{"compound": "BaZnSi", "space_group": "P6_3/mmc, no. 194", "method": "r2SCAN+rVV10", "formation energy [eV/atom]": -0.47}
{"compound": "CsBaBi", "space_group": "Pnma, no. 62", "method": "PBE", "density [g/cm³]": 5.13, "energy above competing phases [meV/atom]": -39, "cohesive energy [eV/atom]": 2.44}
{"compound": "NbBO4", "space_group": "I4_1/a, no. 88", "method": "DD-r2SCANH with spin-orbit coupling", "calculated band gap [eV]": 4.29}
{"compound": "Sr3Mn2O5(OH)2", "space_group": "C2, no. 5", "method": "r2SCAN+U+rVV10", "density [g/cm³]": 4.94, "energy above competing phases [meV/atom]": 30}
{"compound": "LuNiAs", "space_group": "P6_3/mmc, no. 194", "method": "r²SCAN", "volume [Å³/atom]": 17.1}
{"compound": "Li3Sc3Te2O12", "space_group": "R3, no. 146", "method": "r2SCAN+rVV10", "volume [Å³/atom]": 11.3}
{"compound": "BaSr3MnO5", "space_group": "Pmmn, no. 59", "method": "r2SCAN+U", "magnetic moment [μB/atom]": 0.00}
{"compound": "MgInF3", "space_group": "Pm-3m, no. 221", "method": "HSE06", "calculated least direct gap [eV]": 4.10, "density [g/cm³]": 4.72, "energy above competing phases [meV/atom]": 118}